According to r2SCAN, ReTe₂ (Pnma) has a density of electronic states g(E) within roughly 0.4 eV on either side of the Fermi level of 0.516 states/eV per atom.

At the PBEsol level, Pt₆RhIr (P-6m2) ((0001) in-plane biaxial strain of -1.2%) shows a density of electronic states g(E) within roughly 0.2 eV on either side of the Fermi level of 1.715 states/eV per atom, an E_strained − E_unstrained of 6.467 meV per atom and an average in-plane normal stress (+ tensile, − compressive) of -6.413 GPa.

At the PBEsol+D3(BJ) level, As4SSe3I4 (Pm) shows a computed bandgap energy of 0.92 eV.

At the PBEsol level, Na₂PF (P-6m2) (at p = 5 GPa) shows a lattice parameter a of 3.879 Å, a unit cell dimension c of 10.34 Å, a ρ_calc of 2.364 g cm⁻³, a ⟨d_NN⟩ of 2.396 Å and a mean radius of the first coordination shell around the phosphorus site of 2.092 Å.

At the PET-MAD-S 1.6 (machine-learned potential) level, Pd₂SeTe (P-6m2) (biaxially strained by +2% in the (0001) plane, cell otherwise fixed) (remark: without LO-TO splitting) shows a highest phonon wavenumber at q = 0 (without LO–TO splitting) of 161 cm⁻¹.

At the Stillinger-Weber (force field) level, Hg₅SSe₃Te (Imm2) shows a Hill-averaged shear modulus G_H of 17.76 GPa, a VRH Young's modulus of 47.76 GPa, a Poisson's ratio ν_H in the Hill approximation of 0.345, a longitudinal acoustic velocity (polycrystalline average) of 3.034 km s⁻¹, a transverse wave speed c_T in a polycrystalline solid of 1.476 km s⁻¹ and a θ_D^el of 161.6 K.

According to GW (G₀W₀@PBE), Al₂GaYN₄ (P-42m) has a computed direct gap E_g,dir of 3.714 eV.

At the PBE level, B₅N₄P (R3m) shows a density of electronic states g(E) within roughly 0.2 eV on either side of the Fermi level of 0.072 states/eV per atom.

According to PET-OMat-S (machine-learned potential), MoTiTaP₃ (P3m1) (remark: without LO-TO splitting) has a highest phonon wavenumber at q = 0 (without LO–TO splitting) of 413 cm⁻¹.

According to MACE-MPA-0 (machine-learned potential), cubic TaKO₃ (initialized in the P4/mbm phase) (remark: doubtful) has an energy relative to the Pnma phase of -225.7 meV per atom.

According to PBE, Sc4GaN5 (C2/m) has a lattice parameter a of 10.46 Å, a b-axis length of 3.167 Å, a unit cell dimension c of 7.738 Å, a ρ_calc of 4.726 g cm⁻³, a ⟨d_NN⟩ of 2.220 Å and a lattice parameter β (conventional cell) of 118.8 deg.

At the TASK level, Sn2SiGeO8 (Pmmm) (+2% biaxial strain in the (001) plane, other dimensions held) shows a computed bandgap energy of 2.14 eV.